Relaxed structures from a DFT study of Zr on Si's site at the 90° Shockley partial in Si (Fd-3m)

They can include metastable forms and reference structures, such as a clean host or a free molecule. Learned potentials proposed many of the starting structures, and made any amorphous part.

The defect in the dipole's cell (Si575Zr), relaxed in r2SCAN:
576
Lattice="18.8602 -18.9094 0.0129 21.0645 18.9094 -0.0214 0 0 15.3992" pbc="T T T"
Si 19.641 -16.157 0.017
Si 15.068 -12.999 0.014
Si 17.29 -12.206 0.014
Si 23.926 -12.164 0.012
Si 10.525 -9.867 0.007
Si 17.256 -9.841 0.012
Si 19.523 -6.686 0.011
Si 8.257 -5.886 0.01
Si 15.066 -5.893 0.003
Si 21.75 -5.896 0.006
Si 28.345 -5.93 0.021
Si 28.388 -3.585 0.029
Si 15.164 -3.524 0.001
Si 21.854 -3.536 0.008
Si 3.68 -2.762 0.02
Si 24.09 -2.75 0
Si 17.735 -0.383 0.004
Si 1.081 0.391 0.029
Si 34.014 2.704 0.014
Si 7.342 2.787 0.001
Si 20.26 2.754 0.005
Si 13.745 2.896 0.017
Si 29.33 3.431 0.045
Si 22.51 3.547 0.005
Si 36.224 3.546 0.005
Si 15.953 3.609 0.007
Si 29.357 5.827 0.021
Si 16.015 5.944 0.01
Si 22.616 5.905 0.004
Si 31.603 6.641 -0.003
Si 18.226 6.713 0.004
Si 24.86 6.678 0.007
Si 24.889 9.045 0.003
Si 11.647 9.063 -0.009
Si 18.249 9.058 0.006
Si 13.851 9.827 0.026
Si 20.455 9.85 -0.001
Si 27.124 9.826 0.014
Si 20.421 12.205 -0.003
Si 27.101 12.202 0.002
Si 16.021 12.941 -0.011
Si 22.63 12.993 -0.005
Si 22.536 15.352 -0.007
Si 18.104 16.133 -0.011
Si 3.349 -0.403 0.08
Si 7.631 0.424 0.072
Si 13.827 12.16 0.058
Si 30.6 -2.854 0.156
Si 13.349 0.615 0.263
Si 31.137 -0.611 0.66
Si 11.136 0.616 1.255
Si 33.339 -0.611 1.659
Si 20.711 -9.93 1.754
Si 11.718 -3.424 1.805
Si 10.579 2.867 1.76
Si 16.32 -16.153 1.943
Si 18.522 -15.351 1.943
Si 18.419 -12.995 1.934
Si 25.027 -12.963 1.922
Si 13.891 -12.258 1.936
Si 20.647 -12.256 1.913
Si 13.848 -9.862 1.905
Si 27.194 -9.82 1.906
Si 16.073 -9.062 1.907
Si 29.41 -9.095 1.927
Si 9.424 -9.043 1.942
Si 22.856 -9.036 1.914
Si 29.402 -6.776 1.933
Si 16.159 -6.682 1.942
Si 22.84 -6.682 1.928
Si 9.432 -6.638 1.93
Si 18.395 -5.859 1.908
Si 25.056 -5.905 1.923
Si 11.684 -5.823 1.868
Si 25.146 -3.551 1.927
Si 4.833 -3.538 1.949
Si 18.503 -3.505 1.917
Si 33.749 -2.9 1.927
Si 14.055 -2.698 1.907
Si 20.77 -2.743 1.928
Si 21.047 -0.392 1.911
Si 27.615 -0.425 1.884
Si 23.32 0.396 1.863
Si 37.708 0.398 1.915
Si 23.621 2.744 1.917
Si 4.079 2.751 1.933
Si 16.966 2.761 1.937
Si 32.728 3.382 1.929
Si 19.193 3.549 1.933
Si 25.915 3.492 1.915
Si 6.228 3.604 1.905
Si 12.712 3.731 1.921
Si 32.716 5.798 1.92
Si 19.297 5.904 1.929
Si 25.987 5.868 1.921
Si 12.736 6.038 1.931
Si 14.95 6.742 1.935
Si 21.521 6.698 1.928
Si 8.344 6.767 1.862
Si 28.262 9.028 1.938
Si 14.955 9.068 1.946
Si 21.554 9.058 1.927
Si 17.154 9.849 1.93
Si 23.778 9.845 1.926
Si 17.117 12.191 1.928
Si 23.754 12.21 1.924
Si 19.309 12.988 1.923
Si 25.978 13.006 1.927
Si 19.21 15.338 1.915
Si 21.396 16.14 1.916
Si 21.08 18.498 1.927
Si 31.594 -6.011 2.021
Si 27.362 -2.783 1.956
Si 7.057 -2.71 1.956
Si 14.53 -0.37 2.009
Si 4.481 0.406 2.001
Si 16.747 0.407 1.96
Si 30.381 2.646 2.03
Si 28.248 6.628 1.96
Si 31.575 -3.687 2.09
Si 6.794 -0.344 2.107
Si 29.812 0.339 2.322
Si 11.235 -0.342 3.462
Si 34.243 0.324 3.678
Si 9.469 3.683 3.695
Si 26.095 -9.07 3.839
Si 12.768 -9.032 3.847
Si 12.787 -6.632 3.825
Si 24.103 -2.724 3.848
Si 10.658 -2.649 3.754
Si 24.31 -0.38 3.824
Si 36.561 -0.42 3.784
Si 1.103 0.401 3.846
Si 26.525 0.383 3.776
Si 33.97 2.685 3.829
Si 13.686 2.784 3.827
Si 22.524 3.542 3.845
Si 36.19 3.504 3.837
Si 22.628 5.906 3.847
Si 9.452 6.007 3.764
Si 24.875 6.683 3.844
Si 24.907 9.059 3.845
Si 20.412 12.194 3.848
Si 27.145 12.25 3.847
Si 22.619 12.983 3.846
Si 22.518 15.339 3.841
Si 18.108 16.144 3.838
Si 19.647 -16.149 3.87
Si 21.837 -15.353 3.871
Si 15.041 -13.049 3.859
Si 21.743 -13.004 3.864
Si 17.258 -12.265 3.862
Si 23.931 -12.199 3.858
Si 10.541 -9.872 3.863
Si 17.018 -9.934 3.856
Si 23.898 -9.856 3.856
Zr 19.47 -9.04 3.866
Si 26.094 -6.741 3.85
Si 19.553 -6.434 3.853
Si 28.309 -6.039 3.854
Si 15.048 -5.866 3.863
Si 8.32 -5.806 3.864
Si 21.802 -5.836 3.856
Si 28.332 -3.732 3.863
Si 34.817 -3.612 3.88
Si 15.126 -3.489 3.869
Si 21.885 -3.496 3.851
Si 8.31 -3.391 3.854
Si 3.654 -2.771 3.865
Si 17.419 -2.737 3.866
Si 3.335 -0.411 3.871
Si 17.723 -0.388 3.921
Si 13.431 0.427 3.901
Si 19.996 0.4 3.872
Si 26.991 2.707 3.877
Si 20.273 2.751 3.855
Si 7.296 2.89 3.857
Si 15.901 3.558 3.857
Si 29.356 5.822 3.916
Si 15.992 5.909 3.859
Si 31.607 6.634 3.855
Si 18.208 6.69 3.853
Si 11.643 6.774 3.852
Si 18.237 9.04 3.85
Si 11.642 9.093 3.859
Si 13.859 9.818 3.878
Si 20.444 9.839 3.852
Si 27.146 9.858 3.855
Si 13.841 12.14 3.91
Si 16.019 12.956 3.862
Si 30.466 -2.87 4.025
Si 29.325 3.425 3.979
Si 7.705 0.6 4.124
Si 29.91 -0.619 4.53
Si 9.908 0.607 5.124
Si 27.697 -0.612 5.522
Si 10.446 2.851 5.628
Si 11.709 -3.434 5.739
Si 33.411 -0.436 5.717
Si 37.695 0.39 5.704
Si 8.359 6.748 5.715
Si 21.102 18.506 5.742
Si 16.295 -16.162 5.787
Si 18.505 -15.364 5.794
Si 18.409 -13.005 5.795
Si 25.026 -12.948 5.798
Si 20.639 -12.273 5.817
Si 13.936 -12.21 5.785
Si 13.873 -9.83 5.795
Si 27.201 -9.829 5.761
Si 22.842 -9.055 5.8
Si 29.405 -9.064 5.794
Si 9.423 -9.049 5.79
Si 16.096 -9.048 5.812
Si 16.175 -6.678 5.775
Si 22.821 -6.706 5.786
Si 29.398 -6.742 5.802
Si 9.431 -6.648 5.786
Si 31.602 -6.001 5.844
Si 18.409 -5.861 5.807
Si 25.033 -5.939 5.778
Si 11.678 -5.832 5.764
Si 4.818 -3.555 5.78
Si 25.094 -3.602 5.778
Si 18.519 -3.511 5.801
Si 27.303 -2.894 5.769
Si 33.704 -2.797 5.785
Si 7.027 -2.712 5.771
Si 14.016 -2.693 5.818
Si 20.783 -2.742 5.781
Si 21.064 -0.394 5.792
Si 4.32 0.4 5.822
Si 16.588 0.413 5.845
Si 23.305 0.409 5.773
Si 4.083 2.762 5.785
Si 16.954 2.754 5.784
Si 23.6 2.757 5.781
Si 19.189 3.542 5.776
Si 25.874 3.529 5.781
Si 32.854 3.503 5.788
Si 6.237 3.626 5.801
Si 12.659 3.585 5.754
Si 12.704 5.93 5.762
Si 19.295 5.9 5.776
Si 25.971 5.894 5.78
Si 32.78 5.878 5.776
Si 14.915 6.698 5.784
Si 21.522 6.689 5.773
Si 28.227 6.663 5.81
Si 14.938 9.037 5.799
Si 21.554 9.049 5.773
Si 28.253 9.048 5.787
Si 17.145 9.817 5.776
Si 23.779 9.833 5.772
Si 17.12 12.158 5.773
Si 23.749 12.198 5.768
Si 19.305 12.987 5.771
Si 25.97 12.991 5.77
Si 19.215 15.344 5.766
Si 21.403 16.144 5.766
Si 31.579 -3.679 5.898
Si 6.529 -0.378 5.883
Si 14.266 -0.332 5.947
Si 30.632 2.677 5.89
Si 20.7 -9.949 5.975
Si 31.229 0.369 6.177
Si 9.814 -0.374 7.309
Si 26.777 0.332 7.539
Si 10.407 -2.682 7.596
Si 24.454 -0.408 7.64
Si 34.517 0.369 7.601
Si 9.465 3.675 7.587
Si 9.444 5.998 7.642
Si 19.641 -16.157 7.72
Si 21.839 -15.381 7.734
Si 15.068 -12.999 7.715
Si 21.754 -13.034 7.736
Si 17.29 -12.207 7.72
Si 23.927 -12.163 7.713
Si 10.526 -9.867 7.725
Si 17.257 -9.842 7.714
Si 23.937 -9.817 7.724
Si 12.752 -9.052 7.714
Si 26.136 -9.036 7.698
Si 12.808 -6.667 7.677
Si 19.524 -6.688 7.712
Si 26.134 -6.696 7.702
Si 8.257 -5.886 7.71
Si 15.067 -5.894 7.705
Si 21.75 -5.896 7.711
Si 28.345 -5.929 7.724
Si 28.388 -3.585 7.731
Si 34.808 -3.634 7.685
Si 8.185 -3.513 7.698
Si 15.165 -3.525 7.706
Si 21.854 -3.537 7.709
Si 3.679 -2.762 7.72
Si 17.432 -2.727 7.719
Si 24.09 -2.75 7.701
Si 17.735 -0.385 7.721
Si 36.725 -0.413 7.664
Si 1.082 0.39 7.73
Si 19.978 0.405 7.696
Si 27.023 2.693 7.667
Si 34.014 2.704 7.714
Si 7.342 2.787 7.702
Si 20.26 2.754 7.707
Si 13.745 2.896 7.715
Si 29.33 3.43 7.747
Si 22.51 3.547 7.706
Si 36.224 3.546 7.705
Si 15.953 3.609 7.706
Si 29.358 5.827 7.722
Si 16.015 5.944 7.708
Si 22.616 5.904 7.704
Si 31.604 6.641 7.7
Si 11.647 6.741 7.682
Si 18.226 6.712 7.702
Si 24.86 6.678 7.707
Si 24.889 9.045 7.703
Si 11.647 9.063 7.69
Si 18.248 9.058 7.704
Si 13.851 9.828 7.724
Si 20.455 9.85 7.697
Si 27.124 9.826 7.714
Si 20.421 12.205 7.696
Si 27.101 12.202 7.701
Si 16.021 12.941 7.689
Si 22.63 12.993 7.694
Si 22.536 15.352 7.692
Si 18.104 16.133 7.689
Si 19.484 -9.051 7.755
Si 3.35 -0.403 7.782
Si 7.63 0.424 7.772
Si 13.827 12.16 7.757
Si 30.6 -2.854 7.858
Si 13.349 0.614 7.962
Si 31.137 -0.61 8.363
Si 11.136 0.616 8.953
Si 33.34 -0.606 9.362
Si 11.717 -3.423 9.507
Si 10.58 2.867 9.459
Si 16.324 -16.148 9.642
Si 18.526 -15.349 9.645
Si 18.424 -12.992 9.641
Si 25.028 -12.962 9.624
Si 13.893 -12.256 9.639
Si 20.632 -12.203 9.638
Si 13.885 -9.863 9.631
Si 27.206 -9.821 9.616
Si 16.127 -9.064 9.639
Si 29.419 -9.095 9.631
Si 9.415 -9.043 9.649
Si 22.809 -9.041 9.634
Si 29.405 -6.775 9.634
Si 16.166 -6.686 9.639
Si 22.837 -6.691 9.634
Si 9.431 -6.638 9.631
Si 18.413 -5.903 9.636
Si 25.053 -5.908 9.626
Si 11.683 -5.822 9.57
Si 25.142 -3.556 9.628
Si 4.833 -3.539 9.648
Si 18.517 -3.536 9.64
Si 33.75 -2.895 9.629
Si 14.054 -2.698 9.609
Si 20.769 -2.748 9.63
Si 21.046 -0.396 9.613
Si 27.612 -0.428 9.584
Si 23.319 0.392 9.564
Si 37.709 0.401 9.615
Si 4.085 2.74 9.644
Si 23.62 2.741 9.619
Si 16.964 2.767 9.639
Si 32.731 3.384 9.631
Si 25.913 3.49 9.616
Si 6.229 3.604 9.606
Si 19.193 3.551 9.634
Si 12.713 3.732 9.62
Si 32.717 5.799 9.621
Si 19.296 5.905 9.629
Si 25.985 5.866 9.621
Si 12.737 6.038 9.63
Si 14.95 6.743 9.633
Si 21.52 6.699 9.628
Si 8.346 6.766 9.564
Si 28.255 9.027 9.641
Si 14.958 9.069 9.643
Si 21.552 9.058 9.626
Si 17.156 9.849 9.628
Si 23.776 9.845 9.624
Si 17.118 12.191 9.627
Si 23.753 12.209 9.623
Si 19.309 12.988 9.622
Si 25.977 13.005 9.625
Si 19.211 15.338 9.614
Si 21.396 16.14 9.616
Si 21.081 18.498 9.627
Si 20.598 -9.843 9.657
Si 31.596 -6.01 9.721
Si 27.359 -2.785 9.657
Si 7.057 -2.712 9.656
Si 14.529 -0.369 9.71
Si 4.485 0.398 9.705
Si 16.743 0.416 9.667
Si 30.383 2.645 9.732
Si 28.246 6.627 9.661
Si 31.577 -3.685 9.791
Si 6.797 -0.347 9.808
Si 29.809 0.339 10.023
Si 11.233 -0.341 11.161
Si 34.252 0.336 11.378
Si 9.472 3.681 11.395
Si 26.095 -9.07 11.539
Si 12.769 -9.032 11.546
Si 12.79 -6.632 11.524
Si 24.076 -2.758 11.548
Si 10.655 -2.647 11.453
Si 24.295 -0.403 11.524
Si 36.565 -0.418 11.484
Si 1.104 0.4 11.546
Si 26.513 0.37 11.475
Si 33.985 2.703 11.528
Si 13.685 2.786 11.527
Si 22.523 3.541 11.544
Si 36.209 3.531 11.536
Si 22.626 5.905 11.547
Si 9.455 6.005 11.464
Si 24.872 6.682 11.543
Si 24.901 9.058 11.545
Si 20.412 12.194 11.548
Si 27.142 12.25 11.546
Si 22.618 12.982 11.546
Si 22.517 15.337 11.541
Si 18.109 16.146 11.538
Si 19.649 -16.151 11.569
Si 21.836 -15.35 11.571
Si 15.063 -13.012 11.558
Si 21.737 -12.997 11.563
Si 17.287 -12.215 11.561
Si 23.928 -12.196 11.558
Si 10.54 -9.873 11.563
Si 23.894 -9.851 11.556
Si 17.259 -9.849 11.559
Si 19.484 -9.058 11.56
Si 19.52 -6.697 11.556
Si 26.096 -6.742 11.55
Si 28.311 -6.04 11.554
Si 15.053 -5.87 11.563
Si 21.746 -5.903 11.555
Si 8.318 -5.806 11.563
Si 28.332 -3.732 11.563
Si 34.818 -3.61 11.58
Si 15.127 -3.491 11.569
Si 21.849 -3.547 11.551
Si 8.309 -3.392 11.554
Si 3.654 -2.776 11.564
Si 17.42 -2.737 11.566
Si 3.334 -0.419 11.57
Si 17.722 -0.387 11.621
Si 13.429 0.429 11.6
Si 19.995 0.4 11.572
Si 26.984 2.698 11.576
Si 20.271 2.751 11.554
Si 7.3 2.89 11.556
Si 15.898 3.566 11.556
Si 29.353 5.819 11.615
Si 15.991 5.915 11.559
Si 31.604 6.632 11.554
Si 18.208 6.692 11.552
Si 11.646 6.773 11.552
Si 18.237 9.041 11.55
Si 11.654 9.093 11.559
Si 13.867 9.819 11.578
Si 20.444 9.839 11.551
Si 27.137 9.858 11.554
Si 13.845 12.141 11.61
Si 16.022 12.957 11.562
Si 30.466 -2.87 11.725
Si 29.321 3.42 11.679
Si 7.706 0.599 11.824
Si 29.908 -0.619 12.231
Si 9.909 0.607 12.825
Si 27.694 -0.614 13.222
Si 10.447 2.85 13.329
Si 11.707 -3.433 13.437
Si 33.414 -0.431 13.413
Si 37.696 0.393 13.404
Si 8.361 6.746 13.413
Si 21.102 18.506 13.442
Si 16.299 -16.157 13.486
Si 18.508 -15.361 13.492
Si 18.413 -13.001 13.488
Si 25.027 -12.947 13.495
Si 13.937 -12.208 13.483
Si 20.623 -12.213 13.489
Si 20.587 -9.853 13.468
Si 13.906 -9.831 13.469
Si 27.214 -9.83 13.45
Si 22.798 -9.059 13.481
Si 29.414 -9.064 13.489
Si 9.413 -9.049 13.483
Si 16.144 -9.049 13.481
Si 16.18 -6.681 13.478
Si 22.819 -6.713 13.48
Si 29.402 -6.742 13.501
Si 9.429 -6.648 13.484
Si 31.605 -6 13.543
Si 18.425 -5.901 13.481
Si 25.03 -5.943 13.475
Si 11.677 -5.83 13.461
Si 4.818 -3.556 13.481
Si 25.09 -3.607 13.477
Si 18.531 -3.539 13.478
Si 27.3 -2.897 13.468
Si 33.705 -2.793 13.483
Si 7.028 -2.715 13.47
Si 14.014 -2.692 13.515
Si 20.782 -2.747 13.478
Si 21.064 -0.397 13.489
Si 4.323 0.392 13.518
Si 16.584 0.423 13.538
Si 23.303 0.405 13.471
Si 4.088 2.752 13.474
Si 16.952 2.761 13.48
Si 23.599 2.754 13.479
Si 19.189 3.544 13.475
Si 25.872 3.527 13.48
Si 32.857 3.506 13.486
Si 6.239 3.626 13.499
Si 12.659 3.585 13.454
Si 12.705 5.93 13.463
Si 19.294 5.902 13.476
Si 25.969 5.892 13.479
Si 32.781 5.879 13.474
Si 14.916 6.7 13.486
Si 21.522 6.69 13.473
Si 28.224 6.663 13.508
Si 14.941 9.038 13.501
Si 21.552 9.049 13.474
Si 28.246 9.048 13.483
Si 17.147 9.818 13.477
Si 23.777 9.833 13.473
Si 17.121 12.159 13.472
Si 23.748 12.197 13.468
Si 19.305 12.987 13.471
Si 25.97 12.99 13.47
Si 19.215 15.344 13.465
Si 21.403 16.144 13.466
Si 31.581 -3.678 13.596
Si 6.531 -0.381 13.582
Si 14.264 -0.33 13.645
Si 30.633 2.678 13.588
Si 31.23 0.37 13.875
Si 9.815 -0.374 15.009
Si 26.777 0.332 15.237
Si 10.407 -2.682 15.296
Si 24.454 -0.407 15.339
Si 34.517 0.37 15.301
Si 9.466 3.675 15.287
Si 9.444 5.998 15.341
Si 21.838 -15.379 15.406
Si 21.753 -13.032 15.394
Si 23.937 -9.818 15.392
Si 12.751 -9.052 15.38
Si 19.483 -9.049 15.374
Si 26.136 -9.037 15.373
Si 12.807 -6.666 15.372
Si 26.135 -6.697 15.397
Si 34.808 -3.635 15.383
Si 8.185 -3.513 15.398
Si 17.431 -2.725 15.387
Si 36.725 -0.413 15.362
Si 19.978 0.406 15.392
Si 27.023 2.693 15.366
Si 11.647 6.741 15.382
